crystal; symmetry; case; functional; remark; E_form [eV atom⁻¹]; experiment
Pd2Rh9Ir3Cr2; Fmm2, no. 42; -; PBEsol; -; -0.05; -
VO2 (vanadium dioxide); C2/m, no. 12; -; HSE06; -; -2.51; V2O4 (P21/c): formation enthalpy = -344 kcal/mol (298 K)
Ta5S8; C2/m; sheet, 1 layer; PET-MAD-S 1.6 (machine-learned potential); doubtful: it includes the strain energy of another functional's geometry; -1.22; -
Sc2SbSe; Pmmn, no. 59; -; r2SCAN; -; -1.47; -
NiFeSe4; C2/m, no. 12; -; rMS-RPBEl; doubtful: it includes the strain energy of another functional's geometry; -0.17; -
MoZr2Ge2; P4/mbm, no. 127; -; LDA; -; -0.77; -
NbZr3S8; R-3m, no. 166; -; r²SCAN+rVV10; -; -1.68; -
Ti2HgBr4; C2/m; -; PBEsol; -; -1.11; -